Simulation summary

| Crystal | System | Theory | Remark | Thermochemical threshold Eth(0 K) [eV] |
|---|---|---|---|---|
| gas-phase dissociative ionization e⁻ + LaCp2(SH) → LaCp2 + SH⁺ + 2 e⁻ | - | B2GP-PLYP-D3(BJ)//ωB97X-D3(BJ) | not checked against measurements | 14.40 |
| gas-phase dissociative ionization e⁻ + S(OtBu)2 → S(OtBu)⁺ (as loosely held pieces) + OtBu + 2 e⁻ | - | B2GP-PLYP-D3(BJ)//ωB97X-D3(BJ) | not checked against measurements | 10.52 |
| gas-phase dissociative electron attachment e⁻ + W(CO)4(thf) → W(CO)3(thf)⁻ + CO | thf: tetrahydrofuran | r2SCAN-D4//ωB97X-D3(BJ) | not checked against measurements | 1.11 |
| electron-induced heterolysis Mn(SiH3)(CO)4 → Mn(CO)4⁺ + SiH3⁻ in the gas phase | - | r2SCAN-D4//ωB97X-D3(BJ) | not checked against measurements; a ground state's spin is unsure | 9.08 |
| gas-phase dissociative electron attachment e⁻ + La(NH2)(OEt)2 → La(OEt)2⁻ + NH2 | - | ωB97M-V//ωB97X-D3(BJ) | not checked against measurements | 3.31 |
| gas-phase dissociative electron attachment e⁻ + La(NMe2)2(OH) → La(NMe2)(OH) + NMe2⁻ | - | r2SCAN-D4//ωB97X-D3(BJ) | not checked against measurements | 2.69 |
| gas-phase dissociative electron attachment e⁻ + CoCp(CO)(CNMe) → Co(CO)(CNMe) + Cp⁻ | CNMe: methyl isocyanide | r2SCAN-D4//ωB97X-D3(BJ) | not checked against measurements | 1.84 |
| gas-phase ion-pair formation e⁻ + PhCF3 → C7H4F3⁺ (SMILES FC(F)(F)c1[c]cccc1) + H⁻ + e⁻ | parent molecule: trifluoromethylbenzene | CCSD(T)//ωB97X-D3(BJ) | not checked against measurements | 12.93 |